Na2CoP2O7 in P42/mnm, element: Na | DFT-r2SCAN | mean binding energy of the Na: 4.95 eV per atom | mean voltage for removing all the Na: 4.95 V | swelling with the Na, against the emptied crystal: -4.3 % | energy above rivals with all the Na removed: 226 meV per atom | specific energy as a cathode for Na: 951 Wh/kg
Na2Mn(SO4)F2 in P-1, element: Na | DFT-r2SCAN | mean binding energy of the Na: 3.97 eV per atom | mean voltage for removing all the Na: 3.97 V | swelling with the Na, against the emptied crystal: 25.2 % | energy above rivals with all the Na removed: 31 meV per atom | specific energy as a cathode for Na: 907 Wh/kg